r2SCAN predicts that a ruthenium dopant on a zinc site in wurtzite zinc(II) sulfide (1 out of 18) (remark: doubtful: a missing or small moment may come from starting with too little spin, or none) has a total spin moment per cell of 2 μ_B and a maximum site-projected spin moment of 1.307 μ_B.

PBEsol gives a neutral copper interstitial in ordered In₀.₂Al₀.₈As₀.₈Sb₀.₂ (R3m, No. 160) (40-atom host supercell) (remark: doubtful: the moment doesn't fit the electron count, so bands are partly filled on this k-mesh) a total spin moment per cell of 0.629 μ_B and a maximum site-projected spin moment of 0.097 μ_B.

r2SCAN predicts that Cd substituting for Al in ZnAlAsS (R3m) (1 in 16) (remark: doubtful: the moment doesn't fit the electron count, so bands are partly filled on this k-mesh) has a total spin moment per cell of 0.500 μ_B and a maximum site-projected spin moment of 0.051 μ_B.

r²SCAN+D3(BJ) gives an arsenic dopant on a selenium site in Ag2 Mg1 Se4 Sn1 (I4̄2m, No. 121) (x_As = 5%) a total spin moment per cell of 1 μ_B and a maximum site-projected spin moment of 0.322 μ_B.

r2SCAN gives a neutral F interstitial in TiV2MoO10 (P4) (28-atom cell) a total spin moment per cell of 1 μ_B.

LDA gives a phosphorus dopant on an oxygen site (site 2 of 2) in orthorhombic strontium zirconium oxide (Pnma, No. 62) (x_P = 8.33%) (remark: doubtful: the moment doesn't fit the electron count, so bands are partly filled on this k-mesh) a total spin moment per cell of 0.873 μ_B and a maximum site-projected spin moment of 0.273 μ_B.

r2SCAN gives a mercury dopant on an indium site in In1 Na1 Se2 (R3̄m, No. 166) (1 out of 7) a total spin moment per cell of 1 μ_B and a maximum site-projected spin moment of 0.081 μ_B.

vdW-DF-C09 predicts that a neutral missing mercury atom (next to 4 Te) in ordered HgS₀.₂Se₀.₂Te₀.₆ (Cm, No. 8) (30-atom host supercell) (remark: doubtful) has a total spin moment per cell of 0.001 μ_B.

r2SCAN gives a neutral missing lithium atom in Al2 Cu1 Li1 Se4 (I4̄2m, No. 121) (32-atom host supercell) (remark: doubtful) a total spin moment per cell of 0.332 μ_B and a maximum site-projected spin moment of 0.099 μ_B.

r2SCAN gives an iridium dopant on a zirconium site in ZrV₂O₇ (zirconium vanadate) (Pa3̄, No. 205) (1 out of 4) a total spin moment per cell of 1 μ_B and a maximum site-projected spin moment of 0.485 μ_B.

SCAN gives an indium dopant on a lead site in α-lead monoxide (P4/nmm, No. 129) (1 out of 16) a total spin moment per cell of 1 μ_B and a maximum site-projected spin moment of 0.240 μ_B.

r²SCAN+D3(BJ) gives a neutral cesium interstitial in Cs2 Ir1 O6 Pd1 (P3̄m1, No. 164) (30-atom host supercell) (remark: not the ground state) a total spin moment per cell of 8 μ_B and a maximum site-projected spin moment of 1.216 μ_B.